## 3R-molybdenum disulfide (R3m, #160), substitutional B on the S site, substitutional site 3a, coordination number 3 with Mo ligands, mean bond length at the site 2.40 Å
HSE06 + a hydrogenic model with r2SCAN's band mass results
(0/1-) defect level above the top of the valence band: 0.08 eV
(0/1-) defect level below the bottom of the conduction band: 1.25 eV

## cuprite cuprous oxide, substitutional Co on the Cu site
r2SCAN with HSE06 band edges results
remark: spin-orbit coupling matters here, and is left out; less sure for a partly filled d or f shell; this method missed its lab check
(1+/0) defect level above the top of the valence band: 0.79 eV
(1+/0) defect level below the bottom of the conduction band: 1.24 eV

## rutile tin dioxide, substitutional N on the O site, ground-state configuration in each charge state
r2SCAN meta-GGA results
remark: not checked against measurements
(0/1-) defect level above the top of the valence band: 1.65 eV
pressure dependence of the (0/-1) level above EV, d(ET − EV)/dP: 4 meV/GPa
pressure coefficient of the depth of the (0/-1) charge transition level below the conduction band edge: 49 meV/GPa

## GeSi3 (P-4m2), P on Ge's site, an ordered alloy
HSE06 + a hydrogenic model with r2SCAN's band mass results
remark: this method missed its lab check
(1+/0) defect level above the top of the valence band: 0.90 eV
(1+/0) defect level below the bottom of the conduction band: 0.03 eV

## ZrO2 (P42/nmc), Ir on Zr's site
DD-RSH-CAM results
remark: spin-orbit coupling matters here, and is left out; less sure for a partly filled d or f shell; an unsure finite-size correction
(7+/6+) defect level above the top of the valence band: 1.37 eV
(7+/6+) defect level below the bottom of the conduction band: 5.29 eV

## normal spinel magnesium aluminate, substitutional Mo on the Al site
HSE06 hybrid DFT results
remark: less sure for a partly filled d or f shell; the host's gap may be too narrow
(3+/2+) defect level above the top of the valence band: 0.99 eV
(3+/2+) defect level below the bottom of the conduction band: 6.20 eV
(2+/1+) defect level above the top of the valence band: 2.03 eV
(2+/1+) defect level below the bottom of the conduction band: 5.15 eV
(1+/0) defect level above the top of the valence band: 3.26 eV
(1+/0) defect level below the bottom of the conduction band: 3.92 eV

## HfZrO4 (Pc), Ge on Hf's site, an ordered alloy, in its lowest form at each charge
r2SCAN meta-GGA results
remark: not checked against measurements
(0/2-) defect level above the top of the valence band: 3.12 eV
pressure dependence of the (0/-2) level above EV, d(ET − EV)/dP: 33 meV/GPa
pressure coefficient of the depth of the (0/-2) charge transition level below the conduction band edge: -20 meV/GPa

## hafnon (hafnium silicate), substitutional Y on the Si site
DD-RSH-CAM results
remark: this method missed its lab check
(0/1-) defect level above the top of the valence band: 2.66 eV
(0/1-) defect level below the bottom of the conduction band: 6.20 eV

## InGaZnO4 (P2/m), interstitial F, with its cations ordered, in its lowest form at each charge
HSE06 hybrid DFT results
remark: the same atoms are lower as another defect; not checked against measurements
(1+/0) defect level above the top of the valence band: 0.45 eV
pressure dependence of the (+1/0) level above EV, d(ET − EV)/dP: -17 meV/GPa
pressure coefficient of the depth of the (+1/0) charge transition level below the conduction band edge: 40 meV/GPa

## m-hafnium oxide, substitutional Ni on the Hf site
G₀W₀@r2SCAN + r2SCAN relaxation energies results
remark: less sure for a partly filled d or f shell; the host's gap may be too narrow; not converged with the cell's size; not checked against measurements
(0/1-) defect level above the top of the valence band: 1.61 eV

## zinc telluride, Co at an interstitial site
DD-RSH-CAM results
remark: a lower state may be missing; spin-orbit coupling matters here, and is left out; less sure for a partly filled d or f shell; this method missed its lab check
(2+/1+) defect level above the top of the valence band: 0.31 eV
(2+/1+) defect level below the bottom of the conduction band: 2.50 eV

## corundum (alumina), substitutional La on the Al site
HSE06 hybrid DFT results
remark: less sure for a partly filled d or f shell; a charge may not be stable; the host's gap may be too narrow
(2+/1+) defect level above the top of the valence band: 0.49 eV
(2+/1+) defect level below the bottom of the conduction band: 7.62 eV
(1+/0) defect level above the top of the valence band: 0.71 eV
(1+/0) defect level below the bottom of the conduction band: 7.40 eV

## Dy2O3 (Ia-3), As on O's site
HSE06 hybrid DFT results
remark: an unsure finite-size correction; the host's gap may be too narrow; not checked against measurements; 4f levels left out
(5+/3+) defect level above the top of the valence band: 1.87 eV
(5+/3+) defect level below the bottom of the conduction band: 3.61 eV

## gallium antimonide, Cu at an interstitial site
r2SCAN+rVV10 with HSE06 band edges results
remark: an unsure finite-size correction; a lower state may be missing; the guest may have taken a host atom's site; spin-orbit coupling matters here, and is left out; less sure for a partly filled d or f shell
(1+/1-) defect level above the top of the valence band: 0.62 eV
(1+/1-) defect level below the bottom of the conduction band: 0.25 eV

## ZrSiO4 (I41/amd), Zn on Zr's site
HSE06 hybrid DFT results
remark: the host's gap may be too narrow
(0/2-) defect level above the top of the valence band: 1.20 eV
(0/2-) defect level below the bottom of the conduction band: 5.25 eV

## zinc selenide, substitutional Ni on the Zn site, μ_tot(q = 0) = 2 μB, μ_tot(q = -1) = 1 μB
HSE06 hybrid DFT results
(0/1-) defect level above the top of the valence band: 1.81 eV
(0/1-) defect level below the bottom of the conduction band: 0.61 eV
lab value: ZnSe (F-43m): defect level above the valence band 1.85 eV (for Ni, acceptor (-/0), substitutional on cation site), defect level above the valence band 1.85 eV (for Ni, single acceptor (0/-))